Calculated properties

Calculations on AgCuGa2Se4 (I-4) (at 6 GPa) with evGW0@r²SCAN yield a calculated electronic band gap of 1.5 eV. Calculations on YMg2Si2 (C2/m) with HSE yield a calculated electronic band gap of 0.0 eV. Calculations on NiAs-type SnCu (biaxial ε∥ = -1.2%, (10-10) plane) with LAK yield a calculated electronic band gap of 0.0 eV. With LDA, we obtain for Ta2Li (P21/m) (at a pressure of 15 GPa) a calculated electronic band gap of 0.0 eV. With WC, we obtain for Ge3SiO8 (Cmmm) a calculated electronic band gap of 2.4 eV. Calculations on Ta3AsP2 (Fdd2) with HSE yield a calculated electronic band gap of 0.0 eV. Calculations on MgAg2SiTe4 (I-42m) ((100) in-plane biaxial strain of -3%, no out-of-plane cell relaxation) with B1WC yield a calculated electronic band gap of 1.5 eV. Calculations on Sr2ZnO3 (Pnma) (biaxial ε∥ = +2%, (100) plane) with HSE yield a calculated electronic band gap of 4.1 eV. Calculations on BaSc2HfO6 (R3) with r²SCAN yield a calculated electronic band gap of 4.9 eV. Calculations on copper(II) oxide (CuO) (P42/mmc) (fixed AgO cell) with LDA yield a calculated electronic band gap of 0.0 eV. Calculations on Ag2InGaBr4I4 (P1) with evGW0@r²SCAN yield a calculated electronic band gap of 4.4 eV. With r²SCAN, we obtain for L10 TaIr (uniaxially strained by +1% along [100]) a calculated electronic band gap of 0.0 eV. Calculations on Mg4ZnO5 (I4/m) with DD-PBE0 yield a calculated electronic band gap of 6.3 eV. With HSE, we obtain for PtAg3Zn4 (P4/mmm) a calculated electronic band gap of 0.0 eV. Calculations on GaAs (P63/mmc) with revTPSS yield a calculated electronic band gap of 0.0 eV. Experimentally, GaAs (phase not stated) has a band gap of 1.42 eV (crystalline material). Calculations on InCu2PSe4 (I-42m) with HSE yield a calculated electronic band gap of 0.5 eV.